Computed values

formula, space group, system, method, remark, result
monoclinic TbHO₂, -, -, DFT-PBEsol, -, magnetic moment 1.5 μB/atom
Ga₂AlAs₂Sb, P3m1, -, DFT-r2SCAN, -, elastic constant C44 32.23 GPa; Poisson's ratio (Hill average) 0.249; Vickers hardness (empirical estimate) 5.795 GPa; longitudinal speed of sound in a polycrystal 4.860 km/s; transverse speed of sound in a polycrystal 2.808 km/s; elastic Debye temperature 317.8 K
UPt₄Cu, F4̄3m, -, PET-OMat-S (machine-learned potential), without LO-TO splitting, highest zone-center phonon 267 cm-1
Ca₂MgGeN, P4/mmm, -, SOGGA, -, elastic constant C44 60.51 GPa; Poisson's ratio (Hill average) 0.209; longitudinal speed of sound in a polycrystal 6.305 km/s; transverse speed of sound in a polycrystal 3.825 km/s; elastic Debye temperature 469.0 K
Fe₅Pt₄Ni, P4/mmm, +1.5% uniaxial strain parallel to [001], DFT-PBEsol, doubtful, energy relative to the unstrained cell 2.072 meV/atom
W₂MoSe₃STe₂, P1, "P1 chemical order, 38% hetero-pairs", r2SCAN+D3(BJ), -, energy relative to the Cm order with 42% unlike pairs -4.123 meV/atom
Mn₃Cu₅, P2/m, -, MACE-MPA-0 (machine-learned potential), -, shear modulus (Hill average) 47.85 GPa; Young's modulus (Hill average) 126.4 GPa; highest zone-centre vibration of the computed cell 231.0 cm⁻¹; Poisson's ratio (Hill average) 0.320; longitudinal speed of sound in a polycrystal 4.834 km/s; transverse speed of sound in a polycrystal 2.485 km/s
Mn₃Si, Pm3̄n, spin polarization neglected, DFT (LDA), -, density of states within about 0.2 eV of the Fermi level 1.734 states/eV per atom